Calculated properties

compound; case; theory; remark; isotropic hyperfine coupling a_iso(¹H) [MHz]; smallest-magnitude eigenvalue of the ¹H hyperfine matrix [MHz]; principal value of A(¹H) with the second-largest magnitude [MHz]; strongest principal hyperfine coupling to the hydrogen-1 nucleus [MHz]
amorphous InGaZnO4 (a-InGaZnO4); "H atom (neighbours Zn at 1.97 Å (which has 4 O); nearest O at 2.06 and 2.45 Å) with the most spin in its sphere at interstitial H (charge 0; as H on metal; nearest metals Zn at 2.0 Å, Ga at 2.5 Å, Zn at 2.6 Å, Ga at 2.8 Å and Ga at 3.2 Å)"; HSE06 on r2SCAN geometries; "a learned potential made the glass; the structure isn't a minimum in HSE06; this form is never the stable one in HSE06"; 1142; 1136; 1143; 1146